Simulation summary

Compound	Symmetry	Functional	Remark	net spin moment [μB/atom]
orthorhombic Ga3Pt5	#65	DFT-r2SCAN	-	0.00
Sm2Ge2O7 pyrochlore	-	DFT-r2SCAN	4f moments left out	0.00